formula & space group & functional & result \\
\hline
V2GaC & P63/mmc & r2SCAN & strain at ultimate tensile strength (UTS) 20 %; ideal tensile strength in the [001] direction 33.4 GPa \\
AuCu4Ho & F-43m & r2SCAN & strain at ultimate tensile strength (UTS) 20 %; ideal tensile strength along ⟨100⟩ 14.1 GPa \\